First-principles data

| Crystal | Case | Functional | Remark | Result |
|---|---|---|---|---|
| amorphous Na2Si2O5 | reaction Na-O + NH3 → Na-NH2 + H-O of one molecule with one Na-O bond, at one 2.24 Å bond picked as typical, with the attacked Na bonded to 5 O, and the leaving O to 1 Si and 3 Na at angles of 86°, 116° and 120° to the bond | r2SCAN+rVV10 | a learned potential made the glass | computed gap of the cell at Γ (before the molecule comes) 4.21 eV; computed gap of the cell at Γ (with the molecule beside it, before it reacts) 4.03 eV |
| RP Ba$_4$Ti$_3$O$_{10}$ | single-domain I4/mmm phase at 0 K, (001) thin film with -2% in-plane biaxial strain, axes as in the undistorted RP cell, a ≤ b, strain held fixed | LDA | the same calculation in r2SCAN+rVV10 missed its lab check; functionals disagree on whether it's polar; the soft mode is very sensitive to the pseudopotentials | lowest principal static permittivity 53.5; middle principal static permittivity 128; highest principal static permittivity 128 |